Computed values

At the r2SCAN meta-GGA level, CaCu4P2 (R-3m) (-0.5% biaxial strain in the (0001) plane) shows a V/N of 14.6 Å^3/atom.

According to DFT (PBEsol), AlInN<sub>2</sub> (Pmn2<sub>1</sub>) has a V/N of 12.7 Å^3/atom.

According to r2SCAN+rVV10, Co<sub>2</sub>MnFe (P4/mmm) has a V/N of 11.4 Å^3/atom.

At the MACE-MPA-0 (machine-learned potential) level, Pd<sub>2</sub>AgZn (P4/mmm) shows a V/N of 15.6 Å^3/atom.

At the EAM (force field) level, CoPtCu<sub>10</sub> (C2/m) (at p = 1.5 GPa) shows a V/N of 11.5 Å^3/atom.

According to DFT (PBEsol), YInW<sub>2</sub>O<sub>8</sub> (P-3m1) has a V/N of 19.1 Å^3/atom.

At the DFT-LDA level, La<sub>3</sub>Cd (Pm-3m) shows a V/N of 30.5 Å^3/atom.

According to PET-MAD-S 1.6 (machine-learned potential), KVBr<sub>6</sub> (F-43m) has a V/N of 32.5 Å^3/atom.